S substituting for Si at the Σ5 (310)[001] symmetric tilt grain boundary in fluorite CoSi₂, solute coverage of one atom per 0.89 nm² | r2SCAN meta-GGA (remark: not checked against measurements) | segregation energy at the most stable site, relative to a substitutional site in bulk CoSi₂ (negative = favorable segregation) -1.34 eV